Compound  Symmetry  Case  Method  Result
Ca3Cu2Zn2As4  P-3m1, #164  point defect Vac_{Cu}  HSE06  transition level above valence band (0/-1) 0.00 eV; transition level below conduction band (0/-1) 0.67 eV
(110) andalusite-type Al2GeO5 surface  -  outermost layer 2 O, subsurface half a layer of Al2Ge2O2 and O  r²SCAN  filled surface states above valence top 1.70 eV; tensile surface stress averaged over directions 1.5 N/m
zinc-blende gallium arsenide  F-43m, #216  S_{As}–Sn_{Ga} complex  r²SCAN  lowest energy found relative to the nearest pair (charge +2, 4.7 Å apart) -0.23 eV
Ag2PO4  Fddd  (010) surface, ending in 2 O over Ag  r²SCAN  outer atoms move out from slab middle (O) -0.05 Å